Simulation summary

Crystal	Functional	d(Ta)_min at the bottom of the step [Å]	net Bader charge at the bottom of the step [e]	Hirshfeld spin moment, absolute value, at the step's foot [μB]
single Sn adatom at a densely packed step edge of Ta(110)	DFT (PBEsol)	2.86	-0.45	0.00